## tetragonal Ga2GeSe (space group I-42d, No. 122)
r2SCAN results
remark: signs depend on the cell's orientation
purely electronic Pockels coefficient r63: 4.64 pm/V
purely electronic Pockels coefficient r41: 4.40 pm/V